compound & system & method & remark & result \\
\hline
F-terminated α-cristobalite SiO2(101) (4.9 F nm⁻²) & etch step (*O)3SiF + HF(g) + HF(g) → (*O)2SiF2 + *OH + HF(g) (HF breaking the Si-O back bond, with a second HF as the proton's relay), lateral cell size: 1.63 nm² & HSE06-D3(BJ)//r2SCAN+rVV10 with a ωB97M-V cluster correction & not checked against measurements & total binding energy of the two coadsorbed reactants relative to the free molecules and surface (negative if bound) -0.58 eV; reaction energy from separated reactants to separated products 0.14 eV; reaction energy from separated reactants to adsorbed products -0.17 eV \\
Si(100)-(2×1), with one H on each dimer atom & etch step (*Ge)(*Si)(*SiH)SiF + HF(g) + H2O(g) → (*Ge)(*Si)SiF2 + *SiH2 + H2O(g) (HF breaking the Si-Si dimer bond, with H2O as the proton's relay; Ge in place of one of the site's Si neighbours), 1.18 nm² cell & HSE06-D3(BJ)//r2SCAN+rVV10 & not checked against measurements & total binding energy of the two co-adsorbed molecules before reaction (negative if bound) -0.73 eV; reaction energy from the separated reactants to the separated products -1.38 eV; reaction energy from the separated reactants to the adsorbed products, before desorption -1.58 eV; desorption energy of the product molecule 0.19 eV \\